DFT results

At the SevenNet-l3i5 (machine-learned potential) level, a (001) slab of KVSe$_{2}$ (space group C2/c) (10.4 Å film) shows a surface energy of 0.44 J/m².
According to DFT-r2SCAN, the (110) surface of Ca3CdO4 (space group P4/mmm) (4.8 Å film) (remark: doubtful: it includes the strain energy of another functional's geometry) has a surface energy of 0.74 J/m².
At the DFT-PBEsol level, the (010) surface of ZrTiSi2 (space group P21/m) (7.4 Å film) (remark: doubtful: it includes the strain energy of another functional's geometry) shows a surface energy of 2.06 J/m².
At the PET-OMAD-S (machine-learned potential) level, a (010) slab of Mg$_{2}$ZnO$_{3}$ (space group Immm) (8.5 Å film) shows a surface energy of 0.88 J/m².
At the DFT-PBE level, a (010) slab of Ga$_{4}$AlAs$_{4}$Sb (space group Cm) (8.2 Å film) (remark: doubtful: it includes the strain energy of another functional's geometry) shows a surface energy of 0.57 J/m².
At the MACE-MPA-0 (machine-learned potential) level, a (100) slab of CoNiSi$_{4}$ (space group P4/nmm) (7.5 Å film) shows a surface energy of 1.40 J/m².
According to SevenNet-0 (machine-learned potential), the (110) surface of L10 PtNi (space group P4/mmm) (3.8 Å film) has a surface energy of 2.00 J/m².
According to DFT-PBE, a (010) slab of VCoSi (space group Pnma) (7.1 Å film) has a surface energy of 2.98 J/m².
At the PET-MAD-S 1.6 (machine-learned potential) level, a (001) slab of 3C-Ag (12.4 Å film) shows a surface energy of 1.04 J/m². As measured, Ag (Fm-3m) has a mean surface energy of 1.13 J/m².
At the DFT-PBE level, a (001) slab of TaW$_{2}$ (space group Fmmm) (13.5 Å film) shows a surface energy of 3.24 J/m².
According to DFT-PBE, a (100) slab of Na$_{4}$ZrCO$_{6}$ (space group C2) (14.0 Å film) has a surface energy of 0.46 J/m².
At the PET-OMat-S (machine-learned potential) level, a (100) slab of orthorhombic PtSi (space group Pnma) (5.6 Å film) shows a surface energy of 1.30 J/m².
According to rVV10, a (10-10) slab of SiGe$_{5}$C$_{6}$ (space group P31m) (4.8 Å film) (remark: doubtful: it includes the strain energy of another functional's geometry) has a surface energy of 0.98 J/m².
At the MACE-MPA-0 (machine-learned potential) level, a (001) slab of ZnSnO$_{3}$ (space group C2/m) (5.8 Å film) shows a surface energy of 0.66 J/m².
According to DFT-r2SCAN, the (110) surface of rock-salt BaS (space group Fm-3m) (13.7 Å film) (remark: doubtful: it includes the strain energy of another functional's geometry) has a surface energy of 0.74 J/m².
According to MACE-MPA-0 (machine-learned potential), the (010) surface of lautite (CuAsS) (space group Pnma) (3.8 Å film) has a surface energy of 0.28 J/m².